Calculated properties

formula	space group	method	result
Ni2GaSe2S	#9	r2SCAN meta-GGA	nearest-neighbour Ni–S distance 2.20 Å; nearest-neighbour Ga–S distance 2.29 Å; nearest-neighbour Ni–Se distance 2.37 Å; nearest-neighbour Ga–Se distance 2.40 Å
SrCuGa2	#166	r2SCAN meta-GGA	nearest-neighbour Cu–Ga distance 2.51 Å; nearest-neighbour Sr–Ga distance 3.28 Å